Calculated properties

Crystal & Space group & System & Method & Calculated energy band gap [eV] \\
\hline
AlCuPdZn & - & film with its surfaces parallel to the (110) planes, thickness ≈ 11 Å & HSE06 & 0.00 \\
GaSc$_3$Zn$_2$ & P4/mmm & - & HSEsol & 0.00 \\